Simulation summary

Q: What does DFT-r2SCAN give for Cu2PdF8 (P21/c)?
A: The conduction-band effective mass along c is 6.5 m0.

Q: What does r2SCAN+rVV10 give for Ba1 Pb2 Se3 (Immm, #71)?
A: The electron effective mass along the b axis is 0.10 m0, the conduction-band effective mass along a is 0.69 m0 and the conduction-band effective mass along c is 1.1 m0.